[HSE06-D3(BJ)//r2SCAN+rVV10] hydroxylated α-cristobalite SiO2(101) (4.9 OH/nm², single silanols), etch step (*O)Si(OH)3 + HF(g) → *OH + SiF(OH)3(g) (HF breaking the last Si-O back bond; once the site has reacted with 2 H2O), periodic slab with a lateral area of 1.63 nm²: computed pre-reaction bandgap of the thin slab with surface states = 7.71 eV, vacuum-aligned HOMO level of the starting slab = -9.18 eV, lowest unoccupied level of the slab relative to the vacuum level before reaction = -1.47 eV, computed band gap of the thin slab at the transition state, including surface states = 7.51 eV, computed thin-slab band gap including surface states after the reaction step and removal of any gaseous product = 7.45 eV, highest occupied energy level of the slab relative to vacuum after the reaction step and removal of any gaseous product = -8.79 eV
[HSE06-D3(BJ)//r2SCAN+rVV10] β-Si3N4(10-10) with surface group densities of 4.5 nm⁻² for NH2 and 4.5 nm⁻² for NH, etch step (*N)3Si(NH2) + HF(g) → (*N)2SiF(NH2) + *NH (HF breaking the Si-N back bond, with a neighbouring group of the surface as the proton's relay), periodic slab with a lateral area of 1.32 nm²: computed pre-reaction bandgap of the thin slab with surface states = 4.68 eV, vacuum-aligned HOMO level of the starting slab = -5.51 eV, lowest unoccupied level of the slab relative to the vacuum level before reaction = -0.84 eV, computed post-reaction thin-slab bandgap (products adsorbed, surface states included) = 4.50 eV
[HSE06-D3(BJ)//r2SCAN+rVV10] Si(100)-(2×1), with one F on each dimer atom, etch step (*Si)2(*SiF)SiF + CF2(g) → (*Si)2SiF-CF2-*SiF (CF2 inserting into the Si-Si dimer bond), 1.18 nm² cell (remark: its k-points omit Γ, so the gap may be too wide): computed pre-reaction bandgap of the thin slab with surface states = 1.88 eV, vacuum-aligned HOMO level of the starting slab = -7.12 eV, lowest unoccupied level of the slab relative to the vacuum level before reaction = -5.24 eV, computed band gap of the thin slab at the transition state, including surface states = 1.89 eV, computed post-reaction thin-slab bandgap (products adsorbed, surface states included) = 1.96 eV